When Mg3S2Se (010) in Cc (18.3 Å film) is calculated with LDA, the calculated smallest direct gap is 2.806 eV.